First-principles data

We ran SevenNet-l3i5 (machine-learned potential) on Ba2SrZr3O9 (barium strontium zirconium oxide) [P-3m1] and found that its V/N is 15.2 Å3/atom.
We ran CHGNet 0.3.0 (machine-learned potential) on Hf2WVO8 (hafnium tungsten vanadium oxide) [Cmmm] ((100) biaxial strain, ε = -1%) and found that its V/N is 12.0 Å3/atom.